formula  space group  theory  volume [Å³ per atom]
CuSc7O12  R-3  DFT-r2SCAN  11.7